First-principles data

ThB4 (space group P4/mbm, #127), spin-orbit: if heavy; the Boltzmann equation for a metal (r²SCAN, scaled by Ziman's formula, with PBEsol's spin-orbit correction); electrical resistivity due to phonon scattering at 77 K in the Ziman approximation, using r2SCAN with any correction for spin-orbit interaction: 0.78 uOhm cm
PdPtBe4 (space group F-43m), spin-orbit: if heavy; the Boltzmann equation for a metal (r²SCAN, scaled by Ziman's formula, with PBEsol's spin-orbit correction); electrical resistivity due to phonon scattering at 77 K in the Ziman approximation, using r2SCAN with any correction for spin-orbit interaction: 2.38 uOhm cm
HfNbAs (space group Pnma, #62), spin-orbit: if heavy; the Boltzmann equation for a metal (r²SCAN, scaled by Ziman's formula, with PBEsol's spin-orbit correction); electrical resistivity due to phonon scattering at 77 K in the Ziman approximation, using r2SCAN with any correction for spin-orbit interaction: 7.93 uOhm cm
Mo3P2Te2 (space group R3m, #160), spin-orbit: if heavy; the Boltzmann equation for a metal (r²SCAN, scaled by Ziman's formula, with PBEsol's spin-orbit correction); electrical resistivity due to phonon scattering at 77 K in the Ziman approximation, using r2SCAN with any correction for spin-orbit interaction: 4.79 uOhm cm